Computed values

Compound & Symmetry & System & Functional & Remark & Result \\
\hline
an O vacancy with 2 N in place of 2 O beside it near the interface of monoclinic HfO2(001) on amorphous SiO2 & - & 0.7 Å into the monoclinic HfO2 from interface 1 & HSE06 & one site in one model; involves a charge at which two N have bonded as N2 or its anion; the defect moves or rebonds away from this site; a nearby site is lower; a lower state of another sort isn't counted; this method missed its lab check & Fermi level above the monoclinic HfO2 VBM at which charge states +5 and +2 have equal formation energy 1.56 eV \\
Nb (niobium metal) & #229 & fully relaxed (110)[1-10] shear deformation & r2SCAN & past the first instability in r2SCAN & lowest vibrational frequency of a small supercell strained 7% in shear (rigid translations removed, imaginary shown as negative) 2.40 THz; lowest vibrational frequency of a small supercell strained 14% in shear (rigid translations removed, imaginary shown as negative) 2.00 THz; lowest vibrational frequency of a small supercell strained 19.2% in shear (rigid translations removed, imaginary shown as negative) 1.16 THz \\
bilayer of GaSe-type In2SSe (Se-In-In-S from the bottom) on GaSe-type In2SSe (S-In-In-Se from the bottom) sliding from AbbA BaaB to AbbA CbbC stacking & - & site order: bottom to top, uppercase = anion & optB86b-vdW & not checked against measurements & in-plane lattice parameter a constrained to the monolayer value 3.945 Å \\
B1-phase ZnO with Y occupying 8.33% of the cation sites and 4.17% of the cation sites vacant for charge compensation & - & cell and ions relaxed to zero stress, single Zn42Y4O48 SQS cell & r2SCAN & the same calculation in HSE06 missed its lab check & theoretical VBM–CBM gap (counting any defect levels) 1.86 eV \\
gas-phase Y(OAc)2⁺ production via e⁻ + Y(OAc)3 → Y(OAc)2⁺ + OAc + 2e⁻ & - & - & B2GP-PLYP-D3(BJ)//ωB97X-D3(BJ) & not checked against measurements & minimum energy thermochemically required for the reaction at 0 K 11.36 eV \\
Cu(iPr-amd) adsorbed on Al-terminated θ-CuAl2(001) precovered with 0.5 iPr-amd per nm² & - & 1.83 nm² cell, iPr-amd: N,N'-diisopropylacetamidinate & rev-vdW-DF2 & this method missed its lab check on clean surfaces & adsorbate binding energy (negative = attractive) -4.28 eV; change in E_ads with respect to the pristine surface (positive = less strongly bound) 0.04 eV \\
HfO2 (hafnium dioxide) & #137 & cleavage along the (100) plane, tetragonal phase, cleaved across a 1.79 Å interplanar gap, both faces terminated by mixed Hf and O layers & r2SCAN+rVV10 on r2SCAN geometries & not checked against measurements; may depend on the slab's thickness & relaxed W_sep (1×1 cell, total for the two surfaces) 3.55 J m⁻² \\
amorphous Ga-Zn-O with Ga:Zn = 1:1 & - & Ga atom (neighbours O at 1.82, 1.82, 1.86 and 1.91 Å; nearest metal Zn at 3.08 Å; 4.43 Å from the defect) at an O vacancy (charge +1; the missing O was bonded to 2 Ga and 1 Zn; nearest metals Ga at 1.6 Å, Ga at 2.0 Å, Zn at 2.4 Å, Zn at 3.1 Å and Zn at 3.2 Å) & r2SCAN & not checked against measurements; a learned potential made the glass; this method's Ga and In couplings were 30 to 70% too small in two measured radicals; the isotropic part lacks core polarization; this form is never the stable one in HSE06 & isotropic average Tr(A)/3 of the ⁶⁹Ga hyperfine tensor 39.7 MHz; smallest-magnitude principal value of the ⁶⁹Ga hyperfine tensor 37.0 MHz; principal value of A(⁶⁹Ga) with the second-largest magnitude 37.5 MHz; gallium-69 principal hyperfine parameter A of largest magnitude 44.5 MHz \\
bare RuO2(110) & - & reaction N2H4 → NHNH2* + H* (dissociative adsorption), 1.18 nm² cell & transition-state theory on RPBE//r2SCAN+rVV10 & r2SCAN+rVV10 missed its lab check on barriers; its electronic state is in doubt; r2SCAN+rVV10's magnetism here may be an artefact & log10[k(100 °C)/s⁻¹], starting from the adsorbed state 9.3; log10[k(200 °C)/s⁻¹], starting from the adsorbed state 10.0; log10[k(300 °C)/s⁻¹], starting from the adsorbed state 10.5; log10[k(400 °C)/s⁻¹], starting from the adsorbed state 10.8 \\
wurtzite gallium(III) nitride & #186 & sulfur-vacancy pair (S_N–V_Ga), charge +1, spin 3/2, about C3v symmetry, nucleus: S with 3 Ga at 2.29 Å, part of the defect, 3.04 Å from the atom with the most spin & HSE06 & the ground state is unsure; the isotropic part lacks core polarization & ³³S A-tensor eigenvalue with the smallest absolute value 23.2 MHz; principal component of A(³³S) with the second-largest magnitude 23.2 MHz; ³³S principal hyperfine coupling constant of largest magnitude 29.6 MHz \\
CpMo(CO)2(allyl)/O3 thermal ALD process for Mo on Mo(111) & - & doses: 10 Pa for 2 s then 100 Pa for 10 s, with 5 s purges & a mean-field microkinetic model on r2SCAN+rVV10//rev-vdW-DF2 (worse than guessing on published processes) & this model missed its lab check; the growth of metal is probably false, as such processes give oxides; the precursor already loosens a ligand as it lands; the model has no sink for the precursor's carbon, so any that stays limits growth; saturation is unsure, as dense layers rebuild the surface; self-limited growth & net Mo loading per cycle at T = 400 °C 2.7 atoms/nm² \\
an adatom of Pt on free-standing monolayer 1T-SnSe2 & - & - & r2SCAN+rVV10+SOC & the adatom has sunk in, nearly as a split interstitial; such values missed their lab check & (2+/+) level relative to the valence band maximum -0.23 eV; (2+/+) level's depth below the conduction band minimum 1.31 eV; CTL (+2/+1) w.r.t. vacuum -6.53 eV; (+/0) level relative to the valence band maximum 0.32 eV; donor ionization energy (+/0) 0.76 eV; CTL (+1/0) w.r.t. vacuum -5.97 eV \\
ZrO2 in the polar orthorhombic Pca2_1 structure with La replacing 3.12% and Sc replacing 3.12% of the cations, charge-balanced by vacancies on 1.56% of the O sites & - & cell and ions relaxed to zero stress, single Zr30LaScO63 SQS cell & r2SCAN+rVV10 & not checked against measurements & Hill bulk modulus, B_H 200 GPa; isotropic aggregate shear modulus, (G_V + G_R)/2 102 GPa \\
tetragonal strontium titanium oxide & #140 & molybdenum incorporated on the titanium sublattice (Mo_Ti), net magnetization 1 μB (q = +1), 2 μB (q = 0) & HISS & depends on the cell's size; may include a distortion of the host itself; such barriers missed their lab check, and real ones can be far lower & classical electron capture barrier at charge +1 from the configuration coordinate diagram 0.00 eV; Marcus barrier for conduction-band electron capture by the +1 charge state 0.00 eV; Marcus-theory energy barrier to hole capture, initial charge 0 0.95 eV \\
amorphous In-Ga-Zn oxide (In:Ga:Zn = 1:1:2) & - & O atom (bonded to 1 Ga and 2 Zn; 2.93 Å from the defect) at an O vacancy (charge 0; the missing O was bonded to 2 Ga and 1 Zn; nearest metals Zn at 1.5 Å, Ga at 1.8 Å, Ga at 2.1 Å, Zn at 3.1 Å and Zn at 3.3 Å) & r2SCAN & not checked against measurements; a learned potential made the glass; includes a lasting rearrangement of the glass; with the core hole its sign may differ & initial-state O 1s core-level shift (CLS) from the mean O binding energy in the defect-free film -0.27 eV; O 1s BE shift (initial state only, same atom, defective minus pristine) -0.12 eV \\
homogeneous gas-phase step Cu(Me-amd) + Cl ⟶ Cu(CH3NC(CH3)NCH2) + HCl, with Me-amd = N,N'-dimethylacetamidinate & - & Me-amd: N,N'-dimethylacetamidinate & ωB97X-D3(BJ) & - & Hirshfeld charge of Cu in the first product 0.34 e; new Cl–H bond length in the second product 1.28 Å; Mayer bond order of the new Cl-H bond in the second product 0.99; Hirshfeld atomic charge of Cl in the second reaction product -0.13 e \\